DFT results

formula	space group	theory	result
Co1 Ga4 Ni1 Sc2	Amm2	r²SCAN	free-carrier plasma frequency 3.98 eV; root mean square (RMS) electron velocity on the Fermi surface 3.97 ×10⁵ m/s; interconnect figure of merit ρλ 13.0 ×10⁻¹⁶ Ω m²; lowest free-carrier plasma energy 3.34 eV; largest principal plasma frequency 4.61 eV; ρλ product along the best axis 10.2 ×10⁻¹⁶ Ω m²
Cl6 Cs2 Cu1 Mn1	P4/nmm	r2SCAN+U+rVV10 shifted to the HSE06 gap	long-wavelength index of refraction 2.13; electronic dielectric constant 4.53; n at 589 nm 2.65; birefringence in the long-wavelength limit 0.360; refractive-index anisotropy at 589 nm 0.767; threshold energy for direct absorption of 1 per micrometer 1.77 eV